Simulation summary

hexacelsian (BaAl$_{2}$Si$_{2}$O$_{8}$) [P-3] was studied in HSE06, where its calculated minimum vertical gap between the valence and conduction bands equals 6.88 eV.

Within r²SCAN, YbLu$_{2}$ScO$_{6}$ [R3] is found to have a ΔE$_{f}$ of -3.7 eV per atom.

Within r²SCAN, Ho$_{4}$OsCu$_{3}$ [Pm] is found to have an atomic volume of 21 Å³ per atom.

Within G0W0 with spin-orbit coupling, Cs2TlAlF6 [Fm-3m] is found to have a calculated band gap of 8.2 eV.